Simulation summary

non-crystalline InGaZnO4, In atom (neighbours O at 2.09, 2.17, 2.25, 2.26 and 2.50 Å; nearest metal Zn at 3.22 Å; 2.15 Å from the defect) with the most spin in its sphere at an O vacancy with one H 4.1 Å away (charge 0; as H on metal; the missing O was bonded to 2 In, 1 Ga and 1 Zn; the metals nearest to the vacant site are In at 1.9 Å, In at 2.1 Å, Zn at 2.2 Å, Ga at 3.3 Å and Ga at 3.4 Å) | HSE06 on r2SCAN geometries (remark: not checked against measurements; a learned potential made the glass; it may ionize in a larger cell; this method's Ga and In couplings were 30 to 70% too small in two measured radicals; the isotropic part lacks core polarization; this form is never the stable one in HSE06) | ¹¹⁵In hyperfine tensor average (Axx + Ayy + Azz)/3: 3836 MHz | smallest-magnitude principal value of the ¹¹⁵In hyperfine tensor: 3752 MHz | principal value of A(¹¹⁵In) with the second-largest magnitude: 3753 MHz | ¹¹⁵In hyperfine interaction along the principal axis of strongest coupling: 4004 MHz